Simulation summary

| crystal | case | theory | remark | result |
|---|---|---|---|---|
| 3 H added to a Ga vacancy near the interface of a-Al₂O₃ deposited on a-InGaZnO₄ | in the amorphous InGaZnO₄, 2.2 Å away from interface 1 | r2SCAN | one site in one model; the passivant doesn't stay bonded at the defect; the defect moves or rebonds away from this site; its depth differs with its charge; this method missed its lab check | r(O-H) at charge 0 0.971 angstrom; harmonic wavenumber of the O-H stretching vibration for charge state 0 3651 cm-1; anharmonic ν(O-H), q = 0 3465 cm-1; harmonic O-D stretch wavenumber at charge state 0 2658 cm-1; anharmonic O-D stretch wavenumber at charge state 0 2558 cm-1 |
| Si replacing Hf, plus added H, near the interface of an amorphous HfO₂ layer on amorphous InGaZnO₄ | in the amorphous HfO₂, 2.6 Å away from interface 1 | r2SCAN | one site in one model; this method missed its lab check | r(O-H) at charge +3 0.979 angstrom; harmonic wavenumber of the O-H stretching vibration for charge state +3 3492 cm-1; anharmonic ν(O-H), q = +3 3262 cm-1; harmonic O-D stretch wavenumber at charge state +3 2542 cm-1; anharmonic O-D stretch wavenumber at charge state +3 2420 cm-1 |
| a Ga dangling bond (backed by three N) with added OH near the interface of Si3N4 on the polar faces of GaN | 0.6 Å into the GaN from interface 1, the Ga face, (0001), of GaN against Si3N4 | r2SCAN | one site in one model; its depth differs with its charge; this method missed its lab check | r(O-H) at charge 0 0.979 angstrom; harmonic wavenumber of the O-H stretching vibration for charge state 0 3366 cm-1; anharmonic ν(O-H), q = 0 3075 cm-1; harmonic O-D stretch wavenumber at charge state 0 2450 cm-1; anharmonic O-D stretch wavenumber at charge state 0 2297 cm-1 |
| a C dangling bond (backed by three Si) with added OH near the interface of Al2O3 on 4H-SiC(0001) | 1.0 Å into the 4H-SiC from interface 2, the C face, (000-1), of 4H-SiC against Al2O3 | r2SCAN | one site in one model; involves a charge that breaks a bond of the interface's own; its depth differs with its charge; this method missed its lab check | r(O-H) at charge -2 0.973 angstrom; harmonic wavenumber of the O-H stretching vibration for charge state -2 3566 cm-1; anharmonic ν(O-H), q = -2 3345 cm-1; harmonic O-D stretch wavenumber at charge state -2 2596 cm-1; anharmonic O-D stretch wavenumber at charge state -2 2479 cm-1 |